{"formula": "Rb2Sc2F4Br3Cl", "sg": "I4mm", "case": "(001)-plane biaxial strain: -1.5%", "xc": "DFT-PBEsol", "calculated smallest direct gap [eV]": 3.637}
{"formula": "Li2SnI6", "sg": "R-3", "xc": "r2SCAN+D3(BJ)", "calculated smallest direct gap [eV]": 1.363}
{"formula": "SrCaO2", "sg": "R-3m", "case": "-4.5% biaxial strain in the (11-20) plane", "xc": "DFT-HSE06", "calculated smallest direct gap [eV]": 4.966}
{"formula": "AlGaZnO4", "sg": "R3m", "xc": "DFT-HSE06", "calculated smallest direct gap [eV]": 3.779}
{"formula": "Sr3Bi2Se4Te2", "sg": "R-3m", "xc": "HISS", "calculated smallest direct gap [eV]": 1.421}
{"formula": "Be2Sn2PAs3", "sg": "C2", "case": "(001)-plane biaxial strain: +3%", "xc": "DSH", "calculated smallest direct gap [eV]": 1.564}
{"formula": "NaLiAu2F8", "sg": "C2/m", "case": "(001)-plane biaxial strain: +2.4%", "xc": "DFT-HSE06", "calculated smallest direct gap [eV]": 4.578, "energy relative to the unstrained cell [meV/atom]": 3.118, "mean in-plane stress, positive in tension [GPa]": 1.337}
{"formula": "SnSi4", "sg": "C2/m", "case": "at the lattice parameters of GeSi4", "xc": "DFT-r2SCAN", "calculated smallest direct gap [eV]": 0.474}
{"formula": "Tl2NaIrF6", "sg": "Fm-3m", "xc": "MN15-L", "calculated smallest direct gap [eV]": 2.315}
{"formula": "Ca2MgTe3", "sg": "P-3m1", "xc": "SCAN+rVV10", "calculated smallest direct gap [eV]": 2.847}
{"formula": "Li2PbGeSe2S2", "sg": "Fmm2", "xc": "GW (G0W0@PBEsol)", "calculated smallest direct gap [eV]": 2.514}
{"formula": "Cu2ZnSnS2Se2", "sg": "Fmm2", "xc": "DFT-HSE06", "calculated smallest direct gap [eV]": 0.840}
{"formula": "VRuSb", "sg": "F-43m", "case": "on the lattice of VFeSb", "xc": "DFT-PBEsol", "remark": "doubtful: the gap is so narrow that the bands may be crossed or inverted", "calculated smallest direct gap [eV]": 1.175}
{"formula": "zinc sulphide (ZnS)", "sg": "P3m1", "xc": "evGW@r2SCAN", "calculated smallest direct gap [eV]": 3.990, "experiment": "ZnS (zinc blende, F-43m): band gap 3.68 eV (direct, bulk)"}
{"formula": "Bi2GeO5", "sg": "Cmc21", "case": "ε_biax = +1.5% in the (100) plane, all other strains zero", "xc": "HSE12s", "calculated smallest direct gap [eV]": 3.925, "experiment": "Bi2GeO5 (orthorhombic, Cmc21): optical gap 3.35 eV (powder, nanostructure, from absorption edge near 370 nm, nanosheet microflowers, UV-vis diffuse reflectance)"}
{"formula": "CdHgS2", "sg": "P-4m2", "xc": "M06-HF", "calculated smallest direct gap [eV]": 5.754}